First-principles data

We ran r2SCAN on a neutral As-on-Ca antisite in Ca2Pd3AgAs4 (P-4m2) (40-atom cell, from the pure elements) and found that its E<sub>f</sub> is 4.03 eV. When a neutral Nb-site vacancy (next to 5 Nb and 3 Ta) in Ta<sub>2</sub>Nb<sub>5</sub> (C2/m, monoclinic) (Nb-rich environment, 28 atoms per supercell) is calculated with SevenNet-l3i5 (machine-learned potential), the E<sub>f</sub> is 2.76 eV.